DFT results

| crystal | symmetry | case | method | remark | result |
|---|---|---|---|---|---|
| gas-phase reaction Ag(mmp) → Ag + mmp | - | mmp: 1-methoxy-2-methyl-2-propoxo | PBE0-D3(BJ) | - | minimum Ag-O distance to the leaving ligand in the reactant 2.066 angstrom; longest Ag-O bond length to the leaving ligand in the reactant 2.571 angstrom; summed Wiberg-Mayer bond order to the departing ligand 0.62; QTAIM charge of the leaving ligand in the reactant -0.60 e; electronic dissociation energy to frozen fragments 199 kJ/mol |
| OH-terminated amorphous TiO2 (4.1 OH nm⁻²) | - | MoO2Cl2 adsorbed on a full inhibitor layer of butylphosphonic acid (bound by BuPO3H2 + OH* → PC4H10O3* + H2O; 3.4 per nm²), less one molecule per cell,, 1.46 nm² supercell | transition-state theory on rev-vdW-DF2//r2SCAN+rVV10 | not checked against measurements; one patch of a glass that a learned potential made; the reference layer relaxed to a lower form; with estimated vibrations | Arrhenius activation energy Ea,des for desorption of the intact molecule, T = 400 °C 0.75 eV; log10 of the rate constant for non-dissociative desorption in s⁻¹ at 250 °C 10.6; log10 of the rate constant for non-dissociative desorption in s⁻¹ at 400 °C 12.3 |
| clean (110)-oriented NiAl surface | - | In atom (in C2H6In; bonded to 2 C, and to 2 Ni and 2 Al of the surface) of reacted InMe3 (split into C2H6In (on Al and Ni) and CH3 (on Al and Ni)), θ = 1.08 nm⁻² | r2SCAN+rVV10 | other products may be lower | length of the In–C bond 2.19 angstrom; indium–nickel bond distance to the surface 2.71 angstrom; shortest In–Al bond length to the surface 3.01 angstrom; largest In(adsorbate)–Al(surface) bond distance 3.03 angstrom; perpendicular height above the outermost heavy atom of the adsorbate-free substrate 2.1 angstrom |
| gaseous CHFCl2⁻ | - | doublet, in loosely held pieces, anion of: dichlorofluoromethane | ωB97X-D3(BJ) | - | Hirshfeld charge on C -0.03 e; Hirshfeld charge on H 0.04 e; Hirshfeld charge on F -0.11 e; least positive Hirshfeld charge at a single Cl center -0.81 e; highest Hirshfeld charge on any Cl atom -0.09 e; Hirshfeld spin population on the C atom 0.69 |
| polar orthorhombic (Pca21) Hf0.5Zr0.5O2 with Gd on 6.25% of the cation sites and compensating vacancies on 1.56% of the O sites | - | stress-free, Hf15Zr15Gd2O63 SQS supercell, one configuration | r2SCAN+rVV10 | - | average Bader charge of Gd 2.20 e; average Bader charge of Hf 2.73 e; average Bader charge of Zr 2.68 e; average Bader charge of O -1.36 e |
| low-density SiO2 glass | - | reaction Si-O + HF → Si-F + H-O of one molecule with one Si-O bond, single site chosen for a low-energy product: bond length 1.63 Å, Si under attack with 4 O neighbors, departing O with 2 Si neighbors and a bond angle of 160° | r2SCAN+rVV10 | the glass is a bond-switching model | calculated gamma-point energy gap of the simulation cell before exposure to the molecule 6.31 eV; calculated Γ-point band gap of the supercell in the pre-reaction complex 6.30 eV; calculated Γ-point band gap of the cell at the transition state 6.15 eV; calculated supercell band gap at Γ in the product state 6.24 eV |
| CuAl | C2/m | jump of one matrix copper atom into an adjacent vacant copper site, 2.63 Å hop, Δr = (-0.15, 0, -0.47) in fractional coordinates of the cell with β = 125°, Cu 4i site (NN Al, 2.38 Å) → Cu 4i site (NN Al, 2.49 Å) | PBEsol + a wind-force scattering model | the same calculation in r2SCAN missed its lab check | wind effective valence times resistivity, K, with the current parallel to the atomic jump (negative sign for a wind force along the electron flow) -87 uOhm cm |
| clean Mo(110) surface | - | C atom (bonded to 3 H and C; one of 2 alike) of intact adsorbed Ru(EtCp)2, θ = 0.89 nm⁻² | r2SCAN on r2SCAN+rVV10 geometries | partly dissociated, with a bond stretched by over 18% | ground-state QTAIM charge of C -0.09 e; q_Bader(C) with the core hole (hole charge included) -1.13 e; adsorbate's uptake of Bader electrons in response to core ionisation (overstates the charge transfer) 0.61 |
| hydroxylated (-111) surface of monoclinic HfO2, bearing 2.3 terminal and 2.3 bridging OH groups per square nanometre | - | reaction O-H* + TiCl4 → O-TiCl3* + HCl (first ligand exchange), 1.31 nm² surface cell | ωB97M-V//r2SCAN+rVV10 | r2SCAN+rVV10 missed its lab check on barriers; a lower path may exist | Ea from the adsorbed state 0.55 eV; ETS − E(separated reactants) -1.43 eV; activation energy of the reverse reaction starting from the adsorbed products 0.84 eV |
| the reaction RuCp2* + O* → Ru(cyclo[CCHCHCHCH])(Cp)* + OH* on Ru(0001) precovered with 5.0 O per nm² | - | 1.59 nm² cell | harmonic transition-state theory on rev-vdW-DF2 | this method missed its lab check on clean surfaces' barriers; only an estimate, as no saddle converged; may be too fast, as any rise to the separated fragments isn't counted | log10 of the forward rate constant in s⁻¹ at 200 °C, per site at unit coverages 4.9; log10 of the forward rate constant in s⁻¹ at 300 °C, per site at unit coverages 6.2; log10 of the forward rate constant in s⁻¹ at 400 °C, per site at unit coverages 7.2 |
| low-density a-InGaZnO4 (ρ = 5.53 g/cm³) | - | O atom (bonded to 2 In and 1 Zn; 2.43 Å from the defect) at interstitial H (charge -1; as a hydroxyl; nearest metals Zn at 2.3 Å, In at 2.5 Å, In at 2.6 Å, In at 3.0 Å and Ga at 3.5 Å) | LAK on r2SCAN geometries | such values missed their lab check; a learned potential made the glass; metals trap two of the electrons, and in HSE06 such forms are almost never as stable as charge +1; includes a lasting rearrangement of the glass; the sign means little, as η is near 1 | ¹⁷O quadrupole coupling constant (C_Q) -4.46 MHz |
| amorphous Ga-Zn oxide (Ga:Zn = 2:1) | - | O atom (bonded to 3 Ga; 3.15 Å from the defect) at an O vacancy (charge +2; the missing O was bonded to 3 Ga; nearest metals Ga at 2.2 Å, Ga at 2.2 Å, Ga at 2.8 Å, Ga at 3.3 Å and Zn at 3.4 Å) | HSE06 on r2SCAN geometries | such values missed their lab check; a learned potential made the glass; includes a lasting rearrangement of the glass; the sign means little, as η is near 1 | ¹⁷O quadrupole coupling constant (C_Q) 4.87 MHz |
| monoclinic ZrO2 | P21/c | N on O's site next to a vacancy of O, charge 0, spin 1/2, on the O site with 4 Zr at a mean 2.21 Å and the O site with 3 Zr at a mean 2.09 Å, about C1 symmetry, nucleus: Zr with 6 O at 2.04 to 2.27 Å, with the most spin | DD-PBE0 on HSE06 geometries | hardly checked against measurements for such a metal; the orbital term is left out, and may be large; the isotropic part lacks core polarization | ⁹¹Zr anisotropic hyperfine coupling constant b (A∥ = a + 2b) -14.4 MHz |
| gas-phase reaction Zr(iBu)Cl3 → ZrHCl3 + Me2C=CH2 | - | - | ωB97M-V//PBE0-D3(BJ) in PySCF | not checked against measurements; the saddle lies below the separated products | one-step enthalpy of the transition state relative to the reactants at 298 K 97.0 kJ/mol |
| freestanding (-101)-oriented monoclinic Hf0.5Zr0.5O2 (P21/c) thin film with a thickness of 8 cation layers | - | Hf and Zr alternating plane by plane, 3 surface O swapped for 2 F apiece on each side of a cell of area 35 Å² | r2SCAN+rVV10 | not checked against measurements | interlayer spacing between cation layers 1 and 2 (numbered from the surface, averaged over both faces) 2.165 angstrom; interlayer spacing between cation layers 2 and 3 (numbered from the surface, averaged over both faces) 2.013 angstrom; interlayer spacing between cation layers 3 and 4 (numbered from the surface, averaged over both faces) 1.962 angstrom; interlayer spacing between cation layers 4 and 5 (numbered from the surface, averaged over both faces) 1.953 angstrom |
| V_O near the interfaces of SiO2 on the two polar faces of 4H-SiC | - | 3.1 Å into the amorphous SiO2 from interface 1, the Si face, (0001), of 4H-SiC against SiO2, total charge 0, reaction: Si-Si + H2 → Si-H + H-Si | HSE | one path at one site in one model; not checked against measurements | forward activation energy 1.74 eV; activation energy of the reverse reaction 2.55 eV; reaction energy -0.81 eV |
| (0001) surface of β-Si3N4 with NH2 and NH coverages of 6.0 and 6.0 nm⁻² | - | Ir atom (in C10H14IrO4; bonded to 4 O, and to 2 N of the surface) of the adsorbed product of the step N-H* + Ir(acac)3 → N-Ir(acac)2* + Hacac, θ = 0.67 nm⁻² | PBEsol ΔSCF on r2SCAN+rVV10 geometries | not checked against measurements; the product may have lower forms; less sure for a transition metal in a compound | core-level Ir 4f7/2 binding-energy shift (relative to Ir bonded to 6 O in gaseous Ir(acac)3) -1.09 eV |
| a single Cu adatom on Cu(100) under 3% of biaxial tension | - | - | transition-state theory on PBEsol with r2SCAN+rVV10's prefactor | not checked against measurements; the prefactor is assumed, and may be tenfold off | single-path rate of place exchange between adatom and surface atom at 25 °C 170 s⁻¹; single-path rate of place exchange between adatom and surface atom at 100 °C 21000 s⁻¹; single-path rate of place exchange between adatom and surface atom at 250 °C 4.9e+06 s⁻¹; single-path rate of place exchange between adatom and surface atom at 400 °C 1e+08 s⁻¹ |
| clean (001) surface of C54-TiSi2 | - | reaction MoCl5 → MoCl4* + Cl* at a full inhibitor layer of acetic acid (bound by AcOH → C2H3O2* + H*; 3.2 per nm²), 1.57 nm² supercell | r2SCAN+rVV10 | not checked against measurements; other bonds change too; the slab has a lower form | energy change of reaction from isolated reactants to adsorbed products -3.16 eV |
| clean W(110) surface | - | TaCl5 adsorbed, 1.13 nm² supercell | RPBE//r2SCAN+rVV10 | not checked against measurements | molecular adsorption energy (negative if bound) -2.05 eV |
| Al(CH3)2BrCl* + TiBr3* -> Ti(CH3)Br3* + Al(CH3)BrCl* on Al-terminated Al3Ti (110) | - | - | harmonic transition-state theory on optB88-vdW//rev-vdW-DF2 | the same calculation in rev-vdW-DF2 missed its lab check on barriers; the program warned about an electronic state; the saddle is only one stage's, and another may be higher; DFT didn't follow the whole path | log10 of the forward rate constant in s⁻¹ at 200 °C, per site at unit coverages 2.2; log10 of the forward rate constant in s⁻¹ at 300 °C, per site at unit coverages 3.9; log10 of the forward rate constant in s⁻¹ at 400 °C, per site at unit coverages 5.1 |
| wurtzite GaN | P63mc | Li on Ga's site next to interstitial F, in its lowest form at each charge | r²SCAN | not checked against measurements | relaxation volume of the defect with charge -1, electron chemical potential at the VBM 8.8 Å³; Ω_rel for q = -1 with EF at the conduction-band minimum 3.0 Å³; rate of change of the formation energy with equibiaxial tensile strain in (001), charge -1, Fermi level at the top of the valence band -50 meV/%; lowest slope of formation energy vs. tensile strain among defect orientations, uniaxial stress along [100], charge -1, Fermi level at the valence band maximum -23 meV/%; max ∂E_form/∂ε for [100] uniaxial stress, tension positive, maximum taken over orientations, charge state q = -1, εF = VBM -5 meV/% |
| niobium monocarbide (NbC) | Fm-3m | interstitial molybdenum (Mo_i) diffusion | PBEsol on r2SCAN geometries | not checked against measurements; the ideal crystal is unstable in this method | migration energy for three-dimensional diffusion 0.27 eV; solution energy at the highest saddle point, relative to bulk Mo 9.86 eV |
| gaseous Rh(CO)3 | - | name: tricarbonylrhodium | ωB97X-D3(BJ) | - | shortest centre–ligand Rh–C bond distance 1.888 angstrom; longest Rh–C distance from the central atom to a ligand 1.954 angstrom; smallest C–Rh–C valence angle 98 degrees; ∠(C–Rh–C)_max 165 degrees |
| O vacancy with added N near the amorphous HfO2/amorphous In3GaZn2O8 interface | - | 6.4 Å from interface 1 on the amorphous In3GaZn2O8 side | HISS | one site in one model; includes a wider rearrangement of the stack; the same calculation in HSE06 missed its lab check | (+3/+2) charge transition level above the a-In3GaZn2O8 VBM 1.57 eV |
| short-circuited SrRuO3/PbTiO3/SrRuO3 (001) capacitor with a tetragonal P4mm film and SrO-terminated electrodes | - | 17 cation planes thick, ending in TiO2, cubic perovskite SrRuO3 strained to fit the film, abrupt single-domain model, with Al in place of all the outermost cations at its top interface, polarized toward the top interface, reached by spontaneous reversal from the opposite polarity | RPBE on r2SCAN+rVV10 geometries | not checked against measurements; sensitive to spin; carriers spilled into the film in r2SCAN+rVV10, so barriers and fields reflect a pinned band edge, not the interface | out-of-plane internal field E_int in the film (positive if parallel to the polarization) -2.8 MV/cm |
| an isolated pair of neutral Ar and Hg atoms | - | lowest electronic state found, relative to the separate atoms | scalar-relativistic Hartree-Fock | not checked against measurements | E_int at R = 3.5 Å 0.096 eV |
| isolated Ir adatom on two pseudomorphic Rh layers grown on Ir(111) | - | - | transition-state theory on PBEsol | not checked against measurements; functionals disagree on its spin; the added element's arrangement is assumed | k_hop per path along the easiest direction (T = 25 °C) 1.2e+06 s⁻¹; k_hop per path along the easiest direction (T = 100 °C) 2.3e+07 s⁻¹; k_hop per path along the easiest direction (T = 250 °C) 6.4e+08 s⁻¹; k_hop per path along the easiest direction (T = 400 °C) 4.1e+09 s⁻¹ |
| NH2/NH3-terminated AlN(0001) (3:1, one ligand on every top Al) after NH2-to-Cl exchange at 3.0 sites/nm² | - | 1.00 nm² surface cell | RPBE//r2SCAN+rVV10 | the polar slab has an unscreened field | vacuum level offset between the modified and unmodified surfaces (modified minus unmodified), referenced to the bulk-like region of the slab 0.93 eV |
| silicon (Si) | - | N_Si–Ge_Si, charge -1, C3v symmetry, local vibrational mode: the only one, 2-fold degenerate | r²SCAN | - | Δω_harm (¹⁴N → ¹⁵N at the defect N) -17.9 1/cm |
| rock salt Al0.67Sc0.33N with Lu on 12.5% of the cation sites | - | stress-free, one quasi-random Al26Sc16Lu6N48 cell | GGA-PBEsol | not checked against measurements | unit-cell edge length a 4.309 angstrom |
| reaction GeBrI⁺(g) → GeI(g) + Br⁺(g) | - | - | ωB97M-V//ωB97X-D3(BJ) | not checked against measurements | dissociation energy (T = 0 K) 5.71 eV |